Computed values

With revPBE, we obtain for ordered GaSb₀.₄P₀.₄As₀.₂ (Pm) (remark: doubtful: it includes the strain energy of another functional's geometry) an alloy formation enthalpy from the R3m parent compounds Ga₅P₄As and Ga₅Sb₄As of 43.19 meV/atom.
Calculations on ordered GaSb₀.₇P₀.₁As₀.₂ (Pm) with revPBE (remark: doubtful: it includes the strain energy of another functional's geometry) yield an alloy formation enthalpy from the R3m parent compounds Ga₅P₄As and Ga₅Sb₄As of 16.52 meV/atom.